DFT results

[r2SCAN+rVV10] BeCdAs4 (Pc): modulus of rigidity (G) = 33 GPa, elastic modulus = 84 GPa
[r2SCAN] K3La2O4 (P-3m1): modulus of rigidity (G) = 13 GPa, elastic modulus = 35 GPa